otherwise H-terminated Si(001)-2×1, band of the antisymmetric Ge-H stretch of GeH2 bonded to two Ge (one mode per cell) at the reacting site after the step Ge2H6(g) → Ge2H5* + H* (at the two atoms of one dimer (bare Si and bare Ge)), 2.4 nm² cell
functional: r2SCAN+rVV10
remark: the product may have lower forms
mean length of the stretching bonds: 1.533 Å
Cartesian force constant between the bond's two atoms (along the bond): 15.6 eV/Å²

β-Si3N4(10-10) with 4.5 NH2/nm² and 4.5 NH/nm², band of the N-H stretch of hydrogen-bonded NH2 bonded to Hf and Si (one mode per cell) at the reacting site after the step N-H* + Hf(NMe2)4 → N-Hf(NMe2)3* + HNMe2, 1.3 nm² cell
functional: PBEsol
remark: the product may have lower forms
mean length of the stretching bonds: 1.053 Å